Calculated properties

formula; symmetry; theory; V/N [Å3/atom]
Sn₃Se₂Te; P3̄m1; WC; 28.5
WPI; P6̄m2; DFT (LDA); 19.6